compound  space group  method  net spin moment [μB per atom]
CuZnF6  R-3  DFT-r2SCAN  0.12
MnBC₅O₅Cl₂  Fdd2, orthorhombic  r2SCAN+U+rVV10  0.00
MgZrNiPt  F-43m  DFT-r2SCAN  0.00
Am2(CN2)Cl2  C2/m  DFT-r2SCAN  2.00
MnCu₄Sn intermetallic  F4̄3m, cubic  DFT-r2SCAN  0.00
C10H7Fe2NO7Se2  P-1  r2SCAN+rVV10  0.00
Ag₄BrCl₆  Cm, monoclinic  r2SCAN+rVV10  0.00
Na₂TlCdF₈ (sodium thallium cadmium fluoride)  Pmmm, orthorhombic  DFT-r2SCAN  0.08